First-principles data

Crystal  Space group  System  Functional  Remark  Result
trigonal yttrium oxyfluoride  -  interstitial silicon atom  hybrid DFT (HSE06)  this charge state isn't settled  distance from the Si atom to its nearest neighbour, O (charge -4) 1.76 Å
a single Ga adatom on monolayer WS2  -  -  rev-vdW-DF2  the same calculation in r2SCAN+rVV10 missed its lab check on metal adatoms  adsorption energy from the free atom (negative if bound) -1.052 eV
hydroxylated (0001) slab of hexagonal La₂O₃ (OH coverage: 10.0 nm⁻²)  -  O atom (in C2H6AlO; bonded to H and Al, and to La of the surface; accepting 2 H bonds from O) of the adsorbed product of the step O-AlEt2* + H2O → O-AlEt(OH)* + C2H6 (earlier: AlEt3 monomer binds at O-H and loses Et as C2H6), adsorbed at an areal density of 0.83/nm²  HSE06 ΔSCF on r2SCAN+rVV10 geometries  not checked against measurements; one of several forms of this termination; the surface is metastable, as it has a lower form; the product may have lower forms; a little less sure, as it converged slowly  core-level O 1s binding-energy shift (relative to O bonded to 2 H in gaseous H2O) -4.01 eV
hydroxylated monoclinic HfO₂(-111) with 2.3 singly coordinated (terminal) OH, 2.3 bridging OH and 2.3 H₂O per nm²  -  reaction O-H* + Ti(OiPr)4 → O-Ti(OiPr)3* + iPrOH (first ligand exchange), surface supercell of 1.31 nm²  r2SCAN+rVV10  -  Bader charge of the reacting H atom at the transition state 0.63 e; Bader charge of the reacting Ti atom at the transition state 2.32 e
reaction Ni(tmeda)Cl2* → NiCl2* + tmeda* on Ni/Si-terminated NiSi(111) precovered with 2.6 Si per nm²  -  1.54 nm² cell, tmeda: tetramethylethylenediamine  harmonic transition-state theory on RPBE//rev-vdW-DF2  an adsorbed state may be short-lived; the saddle has no imaginary mode on a rigid slab; the surface itself rearranges; DFT didn't follow the whole path; may be too fast, as any rise to the separated fragments isn't counted; may be bound too weakly, as this method favours another spin; further bonds break past the saddle  log10 of the forward rate constant in s⁻¹ (200 °C) 6.2; log10 of the forward rate constant in s⁻¹ (300 °C) 7.4; log10 of the forward rate constant in s⁻¹ (400 °C) 8.2
niobium vacancy on Si-terminated C40 NbSi₂(10-12)  -  ideal bulk truncation, energetically most favorable termination  RPBE  not checked against measurements; may depend on the cell's size; uses lower magnetic states in which it wasn't relaxed; this ideal face wouldn't be stable in equilibrium  effective formation energy (against the bulk, stoichiometric crystal at 300 °C) 1.09 eV
reaction Rh(C2H4)2(acac)* → Rh(CH3C(O)CHC(CH2)O)(C2H4)2* + H* on Rh(211) precovered with 5.6 CH3 per nm²  -  1.78 nm² cell, acac: acetylacetonate  r2SCAN+rVV10//rev-vdW-DF2  the same calculation in rev-vdW-DF2 missed its lab check on clean surfaces' barriers; the slab's lower magnetic state isn't used  activation barrier from the adsorbed reactant 0.58 eV; energy of the transition state relative to the gas-phase reactant -0.98 eV
Si-Si bond oxidation by H₂O₂ in water (silicon cluster model Si(OH)₃-SiH₂OH)  -  stepwise oxidative pathway, 1 M etchant, 3 added explicit waters  ωB97M-V/SMD//B3LYP-D4  this method missed its lab check  Gibbs energy barrier at 25 °C (largest rise from the reactants or any minimum reached first) 96.5 kJ/mol; log10 of the Eyring rate per bond in s⁻¹ (25 °C, 1 mol/L of etchant) -4.1; log10 of the second-order Eyring rate constant per bond in L mol⁻¹ s⁻¹ (25 °C, dilute limit) -4.1
vanadium trialuminide (VAl₃)  I4/mmm, tetragonal  D022 structure, shear on the (001) plane in the [010] direction, remaining stresses relaxed to zero  RPBE  -  true shear stress (at 1.4% shear strain) 1.35 GPa; true shear stress (at 3.5% shear strain) 3.36 GPa; true shear stress (at 7% shear strain) 6.55 GPa; true shear stress (at 10.5% shear strain) 9.43 GPa; true shear stress (at 14% shear strain) 11.9 GPa; true shear stress (at 17.5% shear strain) 13.9 GPa
amorphous InGaZnO4 of low density (4.75 g/cm³)  -  O atom (bonded to 1 In, 1 Ga and 1 Zn; 2.89 Å from the defect) at an O vacancy (charge 0; the missing O was bonded to 2 In and 1 Ga; nearest metals In at 1.5 Å, Ga at 1.7 Å, Zn at 2.5 Å, In at 2.7 Å and Ga at 3.0 Å)  HSE06 on r2SCAN geometries  such values missed their lab check; a learned potential made the glass; includes a lasting rearrangement of the glass  quadrupole coupling C_Q of ¹⁷O -3.19 MHz
beta-ZrF₄ (-111)  -  reaction Zr(NMe2)* + F* + HNMe2(g) → Zr(NMe2)2* + HF(g) at a top Zr atom (originally bonded to 6 F), cell area 1.80 nm²  r2SCAN+rVV10  not checked against measurements; a state may be metastable  reaction energy of the ligand's uptake 1.28 eV
TiSi  Pnma  Sb migration by the vacancy mechanism, on Si's site, paired with a vacancy of Si, axes b < c < a  PBEsol on r2SCAN geometries  not checked against measurements  solute-vacancy binding energy (positive if they attract) 1.03 eV